Simulation summary

| compound | symmetry | case | functional | result |
|---|---|---|---|---|
| Fr2NaPbF6 | Fm-3m | - | DFT-r2SCAN | theoretical smallest direct gap 0.65 eV; theoretical band gap with SOC 0.38 eV |
| Y3Ge4 | #63 | - | DFT-r2SCAN | formation energy per atom -0.87 eV atom⁻¹ |
| Tl5MnCl8 | Cmmm | - | r²SCAN+U+rVV10 | E_hull 115 meV/atom; ρ_calc 4.64 g/cm3; formation energy per atom including spin-orbit coupling -1.066 eV atom⁻¹ |
| Sc2Zn2Sn | #127 | - | DFT-r2SCAN | ρλ along the worst axis 30.0 ×10⁻¹⁶ Ω m² |
| Mg3Ta2O8 | #15 | - | r²SCAN shifted to the HSE06 gap | static refractive index n(0) 1.86; electronic dielectric constant 3.46; optical constant n at 589 nm 1.89; birefringence Δn at long wavelengths 0.022; birefringence Δn at 589 nm 0.024; Abbe number V_d 42 |
| La8PdSn2 | #12 | 119Sn Mössbauer spectroscopy | DFT-r2SCAN | tin isomer shift referenced to SnO2 or CaSnO3 1.84 mm/s; quadrupolar splitting for Sn -0.53 mm/s; principal EFG component V_zz at the Sn site 6.09 ×10²¹ V/m²; EFG asymmetry parameter η at the Sn site 0.54 |
| BaRhIrGe2 | I-4m2 | 193Ir Mössbauer spectrum | DFT-r2SCAN | δ_IS (Ir, rel. to Ir metal) -0.38 mm/s |
| AgInI2 | C2/m | - | r²SCAN+rVV10 | hole effective mass at 11° from the normal to the bc plane 0.40 m_e; hole eff. mass (b direction) 0.45 m_e; m* of holes at 11° from the c-axis 0.83 m_e |
| Mg2NiBr6 | #12 | - | r²SCAN+U+rVV10 | V/N 25.6 Å^3/atom |
| C4H6AgN3O5 | #62 | - | r²SCAN+rVV10 | effective mass of electrons along the crystallographic c axis 2.7 m_e; m_e* along a 3.5 m_e; conduction-band effective mass along b 48 m_e |
| TiRh5Ga2 | #139 | - | DFT-r2SCAN | color coordinate L* 83; colour parameter a* 1; yellowness (b*) -3; C* (CIELAB color) 3 |
| Rb3PtP2 | #15 | - | r²SCAN+rVV10 | optical absorption per unit volume of a small spherical particle in water between 400 and 700 nm 9.1 μm²/μm³; optical absorption per unit volume of a small spherical particle in water between 700 and 1350 nm 4.6 μm²/μm³ |